First-principles data

Within r2SCAN, F bound to the O vacancy in iridium oxide (IrO<sub>2</sub>) in P4<sub>2</sub>/mnm, tetragonal (remark: not checked against measurements) is found to have a log10 of the vacancies per host atom needed to trap half of the F (100 °C) of -73.6, a log10 of the vacancies per host atom needed to trap half of the F (400 °C) of -40.8 and a log10 of the vacancies per host atom needed to trap half of the F (800 °C) of -25.6.